{"compound": "trigonal Sr₃Ga₃Ge₂TaO₁₄", "space_group": "No. 150", "method": "TASK", "theoretical excess of the least direct gap over the band gap in TASK [eV]": 0.07}
{"compound": "orthorhombic CdTi₂O₅", "space_group": "No. 63", "method": "TASK", "theoretical excess of the least direct gap over the band gap in TASK [eV]": 0.10}
{"compound": "triclinic Mg₄TiN₄", "space_group": "No. 2", "method": "TASK", "theoretical excess of the least direct gap over the band gap in TASK [eV]": 0.18}
{"compound": "β-NaFeO2-type MgSnN₂", "method": "TASK", "theoretical excess of the least direct gap over the band gap in TASK [eV]": 0.00}